First-principles data

SrLaAg₂P₂ [P3̄m1] by vdW-DF2 -> DOS within ~0.2 eV of EF 0.373 states/eV per atom
Pb₇Sn₃ [C2/m], biaxially strained by +2% in the (001) plane, cell otherwise fixed by r2SCAN -> DOS within ~0.2 eV of EF 0.494 states/eV per atom, ⟨σ∥⟩ (tension positive) 1.922 GPa
Sc₂TiInO [P4/mmm] by PBEsol -> DOS within ~0.2 eV of EF 0.772 states/eV per atom, spin polarisation in the vicinity of the Fermi level -4.74 %, GH 65.50 GPa, Young's modulus (Voigt–Reuss–Hill average) 166.0 GPa, elastic stiffness c11 198.3 GPa, elastic stiffness c12 50.04 GPa
Mg₄IrNiIn₂ [P6̄m2] by LDA -> DOS within ~0.2 eV of EF 0.542 states/eV per atom
SrAu₂Te₂ [I4/mmm] by LDA -> DOS within ~0.2 eV of EF 0.163 states/eV per atom
La₂Rh₃Pt [R3̄m] by HSE06 -> DOS within ~0.2 eV of EF 0.474 states/eV per atom, GH 51.89 GPa, Young's modulus (Voigt–Reuss–Hill average) 139.7 GPa, elastic stiffness c11 230.6 GPa, elastic stiffness c12 112.1 GPa, elastic stiffness c13 107.9 GPa
LaNi₂P₂ [I4/mmm], +1% equibiaxial strain in (001) by v2-sregTM -> DOS within ~0.2 eV of EF 0.393 states/eV per atom
Ca6Al2N [C2/m] by r2SCAN -> DOS within ~0.2 eV of EF 0.938 states/eV per atom
LaAu₂Cd₂ [I4/mmm] by WC -> DOS within ~0.2 eV of EF 0.502 states/eV per atom
VSnPtSe6 [Cm] by optB86b-vdW -> DOS within ~0.2 eV of EF 0.486 states/eV per atom, spin polarisation in the vicinity of the Fermi level 68.76 %, largest on-site spin moment 1.341 μ_B
CoNiB₂ [Amm2], at p = 8 GPa by PBEsol -> DOS within ~0.2 eV of EF 0.495 states/eV per atom, average vF 3.394 10⁵ m/s, polarization-averaged intraband plasma energy 4.994 eV, (ρλ)_avg over directions 7.780 10⁻¹⁶ Ω m²
Ti₂In₂N [R3̄m] by TM -> DOS within ~0.2 eV of EF 0.524 states/eV per atom